First-principles data

monoclinic Li4BaSrO4 [C2/m] by hybrid DFT (HSE06) (remark: doubtful: it includes the strain energy of another functional's geometry) → energy of mixing from Li2SrO2 and Li2BaO2 in the P-3m1 structure 10.65 meV/atom